First-principles data

We ran DFT-PBEsol on Ni2PAs [C2/m] and found that its d_min(Ni–first shell) is 2.242 Å and its maximum first-shell bond length around nickel is 2.612 Å.
We ran DFT-PBEsol on rhombohedral TaMnB4 [R3m] and found that its DOS near EF (about ±0.2 eV) is 0.406 states/eV per atom, its spin polarization P close to the Fermi level is 13.79 % and its maximum site-projected spin moment is 1.305 Bohr magnetons.